compound	space group	method	theoretical bandgap [eV]
rhombohedral NaBiSn₃P₆O₂₄	R3, #146	HSE06 hybrid DFT	3.4
trigonal CuLuSe₂	P3m1, #156	DD-RSH-CAM with spin-orbit coupling	2.3
rhombohedral CrAl₃O₆	R3, #146	HSE06 hybrid DFT	5.6
K2Ba3Hf2O5ClF5	P4/nmm	DD-RSH-CAM with spin-orbit coupling	7.3
Mg3Al14O24	P-3m1	HSE06 hybrid DFT	6.7
orthorhombic Mg₁₀Sb₂Te₇	Imm2, #44	DD-r²SCANH with spin-orbit coupling	3.0
trigonal SnSbSe₂I	P321, #150	HSE06 hybrid DFT	1.1
rhombohedral GePH₄Cl₃	R3m, #160	HSE06 hybrid DFT	2.6
MnTcSi14N32	P-1	HSE06 hybrid DFT	2.5
orthorhombic ZnSc₄HfAs₆O₂₄	Imm2, #44	evGW0	7.0
BiCd2Te4	R-3m	r²SCAN+rVV10	0.0
hexagonal Al₂Pt₃Th	P6/mmm, #191	r2SCAN meta-GGA	0.0
cubic Al₂₀Ti₂Ba	Fd3̄m, #227	r2SCAN meta-GGA	0.0
tetragonal CdPt₄CsB₂	I4̄2m, #121	r2SCAN meta-GGA	0.0
Na3SbO4	P2/c	DFT (PBEsol)	2.3
orthorhombic Cu₄BiNa₂O₈	Ibam, #72	r²SCANh	0.0